[hybrid DFT (HSE06)] interstitial hydrogen near the Si(001)/SiO₂ interface (model 2), 7.0 Å into the Si from interface 2, bonded to 2 Si at charge +1, bonded to 1 Si at charge -1 (remark: one site in one model; a metastable level; its depth differs with its charge; this method missed its lab check): transition level above valence band of Si (0/-1) = 0.68 eV, transition level below conduction band of Si (0/-1) = 0.45 eV, transition level above valence band of amorphous SiO2 (0/-1) = 4.43 eV, transition level below conduction band of amorphous SiO2 (0/-1) = 3.05 eV
[DFT (r2SCAN)] N_Si–H complex near the Si(001)/Si₄O₅N₂ interface, 2.1 Å into the Si from interface 1 (remark: one site in one model; one charge is only metastable; the passivant doesn't stay bonded at the defect; the defect moves or rebonds away from this site; includes a wider rearrangement of the stack; its rebonding leaves an atom further out short of a bond; its depth differs with its charge; the same calculation in HSE06 missed its lab check): transition level above valence band of Si (0/-1) = 2.24 eV